## AlAsO<sub>4</sub> (aluminum orthoarsenate) (Cmmm)
r2SCAN+rVV10 results
ΔH<sub>f</sub>: -2.24 eV atom⁻¹
measured: AlAsO4 (P3121): formation enthalpy = -1431.1 kJ/mol (298.15 K)